- Ge(100)-(2×1) with one OH and one H on each dimer, all OH on the same side of the dimer row, after replacing 0.8 OH per nm² by F, 1.28 nm² surface cell: RPBE//r2SCAN+rVV10 (remark: r2SCAN+rVV10 missed its lab check on level shifts) vacuum level shift relative to the unmodified surface, referenced to the electrostatic potential deep in the slab 0.25 eV
- initially clean amorphous Al2O3 with 7.2 O atoms per nm² replaced by S, 1.11 nm² surface cell: RPBE//r2SCAN+rVV10 (remark: a rebuilt layer, which a real surface needn't reach; one patch of a glass that a learned potential made) vacuum level shift relative to the unmodified surface, referenced to the electrostatic potential deep in the slab 1.05 eV